compound & symmetry & functional & Lu-site bond length averaged over the 7 nearest neighbours [Å] \\
\hline
Lu4Te3S4 & C2/m & HSE06 & 2.902 \\